First-principles data

[HSE06] Ba₃Lu₂O₇ (I4/mmm): enthalpy of formation = -2.65 eV/atom